First-principles data

We ran r2SCAN+rVV10 on a shorted capacitor of polar (Pca21) Hf0.5Zr0.5O2 (001) between Hf-ended HfN(111) electrodes (8 cation planes thick, ordered alloy, rock-salt HfN strained to fit the film, abrupt single-domain model, polarization counted from cubic fluorite, at the interface that the polarization points toward) (remark: not checked against measurements; the electrode is strained by up to 5.3%; the film became distorted at an interface; the film reconstructed here) and found that its areal number density of film Zr to electrode Hf contacts is 15.1 per nm², its d_min(Zr_film–Hf_electrode) is 3.03 Å and its average Zr–Hf contact length (Zr in the film, Hf in the electrode) is 3.55 Å.